InSbF6 in No. 148 by HSE06 hybrid DFT (remark: doubtful: two programs disagree under PBEsol) → computed electronic band gap 4.5 eV
Sc2HfZr3Zn6 in I4mm by AM05 → computed electronic band gap 0.0 eV